LuRuO4 in P21/c by r2SCAN => electron mass parallel to the c-axis 0.49 mₑ, me* along b 1.6 mₑ, me* (⊥ bc) 16 mₑ
BeGaVO4 in Cmcm by r2SCAN+U => me* along b 6.8 mₑ, electron mass parallel to the c-axis 12 mₑ, electron effective mass along a 12 mₑ
Li₅Mn₂Fe₃O₁₀ in P1̄ by r2SCAN+U => conduction-band effective mass along the [11̄0] axis 5.8 mₑ, electron effective mass along a direction 11° from [110] 31 mₑ, electron effective mass at 10° from the normal to the ab plane 48 mₑ
BaBiZnF₇ in P2₁/c by r2SCAN => me* (3° from [100]) 1.3 mₑ, me* along b 2.8 mₑ, electron effective mass at 3° from the normal to the ab plane 7.0 mₑ
NiPd(NH₃)₄(C₂O₄)₂·4H₂O in I222 by r2SCAN+U+rVV10 => electron effective mass along a 10 mₑ, electron mass parallel to the c-axis 15 mₑ, me* along b 20 mₑ
Cu₂SiS₃ in Cmc2₁ by r2SCAN => electron mass parallel to the c-axis 0.55 mₑ, electron effective mass along a 0.64 mₑ, me* along b 0.76 mₑ
CeNp₃O₈ in Cmmm by r2SCAN => electron mass parallel to the c-axis 9.0 mₑ, me* along b 15 mₑ, electron effective mass along a 20 mₑ
Ag₃SbBr₂Cl₆ in C2/m by r2SCAN+rVV10 => me* along b 1.3 mₑ, electron effective mass at 15° from the normal to the ab plane 1.8 mₑ, me* (15° from [100]) 7.0 mₑ
Sc₂InPuO₈ in Cmmm by r2SCAN => electron mass parallel to the c-axis 5.6 mₑ, me* along b 43 mₑ, electron effective mass along a 45 mₑ
RbTl2MnCl5 in I4/mcm by r2SCAN+U+rVV10 => mn* parallel to the (001) plane 0.62 mₑ, electron mass parallel to the c-axis 3.4 mₑ
CaAl₆(SO₄)₄(OH)₁₂ in R3̄m by r2SCAN+rVV10 => mn* parallel to the (001) plane 0.51 mₑ, electron mass parallel to the c-axis 0.53 mₑ
Ba₃InS₄Cl in I4/mcm by r2SCAN+rVV10 => mn* parallel to the (001) plane 0.52 mₑ, electron mass parallel to the c-axis 0.53 mₑ
Sr₃AgSbO₆ in R3̄c by r2SCAN => mn* parallel to the (001) plane 0.42 mₑ, electron mass parallel to the c-axis 0.35 mₑ
MgCrSi₄O₁₀ in P4/ncc by r2SCAN+U => mn* parallel to the (001) plane 0.67 mₑ, electron mass parallel to the c-axis 0.61 mₑ
TbTmGeCl₂ in P3m1 by r2SCAN+rVV10 => mn* parallel to the (001) plane 0.21 mₑ, electron mass parallel to the c-axis 0.97 mₑ
Li7CoN4 in P42/nmc by r2SCAN => mn* parallel to the (001) plane 1.3 mₑ, electron mass parallel to the c-axis 11 mₑ